crystal, symmetry, method, result
rhombohedral Rb2AlTe3O12, R-3m, r²SCAN, n(Rb 4p) per atom summed over filled states 6.0; barycentre of the filled part of the Rb 4p band referenced to the Fermi energy -8.38 eV; n(Al 3p) per atom summed over filled states 0.7; barycentre of the filled part of the Al 3p band referenced to the Fermi energy -4.41 eV; n(Te 5s) per atom summed over filled states 0.7; barycentre of the filled part of the Te 5s band referenced to the Fermi energy -9.95 eV
Co6GeSi, P4/mmm, r²SCAN, n(Si 3p) per atom summed over filled states 3.3; barycentre of the filled part of the Si 3p band referenced to the Fermi energy -5.07 eV
monoclinic Sr2(CN2)I2, C2/m, r2SCAN+rVV10, "n(C 2p) per atom summed over filled states 1.9; carbon 2p band centre (filled states only, valence band top at zero) -4.47 eV; n(N 2p) per atom summed over filled states 4.1; nitrogen 2p band centre (filled states only, valence band top at zero) -2.72 eV; n(I 5p) per atom summed over filled states 5.7; iodine 5p band centre (filled states only, valence band top at zero) -1.12 eV"
monoclinic CrRhO4, P2_1/c, r2SCAN+U, n(Cr 3d) per atom summed over filled states 4.0; barycentre of the filled part of the Cr 3d band referenced to the Fermi energy -3.24 eV; n(Rh 4d) per atom summed over filled states 6.9; barycentre of the filled part of the Rh 4d band referenced to the Fermi energy -3.41 eV; n(O 2p) per atom summed over filled states 4.8; barycentre of the filled part of the O 2p band referenced to the Fermi energy -4.01 eV
rhombohedral Ba2LaBiO6, R-3, r²SCAN, "n(Bi 6s) per atom summed over filled states 1.0; bismuth 6s band centre (filled states only, valence band top at zero) -7.75 eV; n(Bi 6p) per atom summed over filled states 1.1; bismuth 6p band centre (filled states only, valence band top at zero) -3.19 eV; n(O 2p) per atom summed over filled states 5.0; oxygen 2p band centre (filled states only, valence band top at zero) -1.16 eV"
hexagonal YbAgSn, P-6m2, r²SCAN, n(Yb 5d) per atom summed over filled states 1.9; barycentre of the filled part of the Yb 5d band referenced to the Fermi energy -3.29 eV; n(Yb 4f) per atom summed over filled states 13.8; barycentre of the filled part of the Yb 4f band referenced to the Fermi energy -0.20 eV; n(Ag 4d) per atom summed over filled states 9.8; barycentre of the filled part of the Ag 4d band referenced to the Fermi energy -5.18 eV
CsInUTe3, P21/m, r2SCAN+rVV10, n(Cs 5p) per atom summed over filled states 6.0; barycentre of the filled part of the Cs 5p band referenced to the Fermi energy -9.35 eV; n(In 5s) per atom summed over filled states 1.3; barycentre of the filled part of the In 5s band referenced to the Fermi energy -4.83 eV; n(In 5p) per atom summed over filled states 1.7; n(U 6d) per atom summed over filled states 2.3
monoclinic Th2Mn2Ge2C, C2/m, r²SCAN, n(Th 6d) per atom summed over filled states 2.7; n(Th 5f) per atom summed over filled states 0.5; barycentre of the filled part of the Th 5f band referenced to the Fermi energy -1.91 eV; n(Mn 3d) per atom summed over filled states 5.6; barycentre of the filled part of the Mn 3d band referenced to the Fermi energy -2.90 eV; n(Ge 4s) per atom summed over filled states 1.4
hexagonal Sc3Zr3PdTe2, P-62m, r²SCAN, n(Sc 3d) per atom summed over filled states 2.0; barycentre of the filled part of the Sc 3d band referenced to the Fermi energy -1.51 eV; n(Zr 4d) per atom summed over filled states 3.2; barycentre of the filled part of the Zr 4d band referenced to the Fermi energy -1.71 eV; n(Pd 4d) per atom summed over filled states 9.0; barycentre of the filled part of the Pd 4d band referenced to the Fermi energy -4.30 eV
rhombohedral Sc3Mg3Zn2, R3m, r²SCAN, n(Sc 3d) per atom summed over filled states 2.2; barycentre of the filled part of the Sc 3d band referenced to the Fermi energy -1.28 eV; n(Zn 3d) per atom summed over filled states 10; barycentre of the filled part of the Zn 3d band referenced to the Fermi energy -7.08 eV
La2PtCu3Al4, P-4m2, r²SCAN, n(La 5d) per atom summed over filled states 2.3; barycentre of the filled part of the La 5d band referenced to the Fermi energy -2.22 eV; n(La 4f) per atom summed over filled states 0.1; barycentre of the filled part of the La 4f band referenced to the Fermi energy -1.81 eV; n(Pt 5d) per atom summed over filled states 9.0; barycentre of the filled part of the Pt 5d band referenced to the Fermi energy -3.75 eV
hexagonal CaIrIn, P-62m, r²SCAN, n(Ir 5d) per atom summed over filled states 8.5; barycentre of the filled part of the Ir 5d band referenced to the Fermi energy -1.90 eV; n(In 5s) per atom summed over filled states 1.3; barycentre of the filled part of the In 5s band referenced to the Fermi energy -5.86 eV; n(In 5p) per atom summed over filled states 2.2; barycentre of the filled part of the In 5p band referenced to the Fermi energy -2.97 eV
rhombohedral CuV3(PO4)6, R3, r²SCAN, "n(Cu 3d) per atom summed over filled states 8.8; copper 3d band centre (filled states only, valence band top at zero) -3.36 eV; n(V 3d) per atom summed over filled states 2.9; vanadium 3d band centre (filled states only, valence band top at zero) -4.41 eV; n(P 3p) per atom summed over filled states 1.0; phosphorus 3p band centre (filled states only, valence band top at zero) -5.21 eV"
hexagonal In3PO4, P6_3, r²SCAN, "n(O 2p) per atom summed over filled states 4.9; oxygen 2p band centre (filled states only, valence band top at zero) -5.54 eV"
rhombohedral Sc8GeAs3Se4, R-3m, r²SCAN, n(Sc 3d) per atom summed over filled states 1.8; barycentre of the filled part of the Sc 3d band referenced to the Fermi energy -3.17 eV; n(Ge 4s) per atom summed over filled states 1.4; barycentre of the filled part of the Ge 4s band referenced to the Fermi energy -8.90 eV; n(Ge 4p) per atom summed over filled states 3.4; barycentre of the filled part of the Ge 4p band referenced to the Fermi energy -2.28 eV
hexagonal Y8CuIn3, P6_3mc, r²SCAN, n(In 5p) per atom summed over filled states 2.6; barycentre of the filled part of the In 5p band referenced to the Fermi energy -1.83 eV
La2Rh4ZnGe3, P-4m2, r²SCAN, n(La 5d) per atom summed over filled states 2.1; barycentre of the filled part of the La 5d band referenced to the Fermi energy -2.73 eV; n(La 4f) per atom summed over filled states 0.2; barycentre of the filled part of the La 4f band referenced to the Fermi energy -1.95 eV; n(Rh 4d) per atom summed over filled states 8.4; barycentre of the filled part of the Rh 4d band referenced to the Fermi energy -2.72 eV
monoclinic ordered Li2Sn0.5Si0.5O3, C2, r²SCAN, "n(Sn 5s) per atom summed over filled states 0.6; tin 5s band centre (filled states only, valence band top at zero) -6.22 eV; n(Sn 5p) per atom summed over filled states 0.9; tin 5p band centre (filled states only, valence band top at zero) -3.77 eV; n(Si 3p) per atom summed over filled states 0.9; silicon 3p band centre (filled states only, valence band top at zero) -4.22 eV"
triclinic VTeSe, P-1, r2SCAN+rVV10, n(V 3d) per atom summed over filled states 3.8; barycentre of the filled part of the V 3d band referenced to the Fermi energy -2.07 eV; n(Te 5s) per atom summed over filled states 1.9; barycentre of the filled part of the Te 5s band referenced to the Fermi energy -11.24 eV; n(Te 5p) per atom summed over filled states 4.2; barycentre of the filled part of the Te 5p band referenced to the Fermi energy -2.81 eV
monoclinic Rb2Ag2GeS4, C2/c, r2SCAN+rVV10, "n(Rb 4p) per atom summed over filled states 6.0; rubidium 4p band centre (filled states only, valence band top at zero) -10.58 eV; n(Ag 4d) per atom summed over filled states 9.8; silver 4d band centre (filled states only, valence band top at zero) -3.12 eV; n(Ge 4s) per atom summed over filled states 1.2; germanium 4s band centre (filled states only, valence band top at zero) -10.01 eV"
monoclinic TlNbOCl4, C2, r2SCAN+rVV10, "n(O 2p) per atom summed over filled states 4.7; oxygen 2p band centre (filled states only, valence band top at zero) -3.29 eV; n(Cl 3p) per atom summed over filled states 5.3; chlorine 3p band centre (filled states only, valence band top at zero) -2.02 eV"
LaCm4N5, I4, r²SCAN, n(La 5d) per atom summed over filled states 1.4; barycentre of the filled part of the La 5d band referenced to the Fermi energy -2.63 eV; n(La 4f) per atom summed over filled states 0.2; barycentre of the filled part of the La 4f band referenced to the Fermi energy -2.10 eV; per-atom curium 6d orbital population (occupied states) 1.5; Cm 6d band centre vs. E_F (occupied states) -2.63 eV
triclinic C14H12N4O2S, P-1, r2SCAN+rVV10, "n(C 2p) per atom summed over filled states 2.7; carbon 2p band centre (filled states only, valence band top at zero) -4.94 eV; n(H 1s) per atom summed over filled states 0.6; hydrogen 1s band centre (filled states only, valence band top at zero) -6.10 eV; n(O 2p) per atom summed over filled states 4.7; oxygen 2p band centre (filled states only, valence band top at zero) -4.31 eV"
PaSiO4, I41/amd, r²SCAN, "n(Pa 6d) per atom summed over filled states 1.4; protactinium 6d band centre (filled states only, valence band top at zero) -7.01 eV; n(Pa 5f) per atom summed over filled states 1.7; protactinium 5f band centre (filled states only, valence band top at zero) -2.32 eV; n(Si 3p) per atom summed over filled states 0.8; silicon 3p band centre (filled states only, valence band top at zero) -7.77 eV"